Computed values

Within r2SCAN, TbRh₄B₄ (space group #137) is found to have a C11 of 441 GPa, a C12 of 143 GPa, a C13 of 152 GPa, a C33 of 422 GPa, a C44 of 75.3 GPa and a C66 of 100 GPa.

Within r2SCAN, Sc₂NpO₆ (space group #136) is found to have an electron effective mass in the ab plane of 18 mₑ and an electron effective mass m_e* along the c direction of 16 mₑ.